When RhInSr3O6 (R-3c) is calculated with DFT-r2SCAN, the percent change of axes for 1 percent of volume (a) is 0.37 and the percent change of axes for 1 percent of volume (c) is 0.26.

When MoSeS (molybdenum sulfide selenide) (P-6m2) is calculated with r²SCAN+rVV10, the formation energy is -0.86 eV per atom.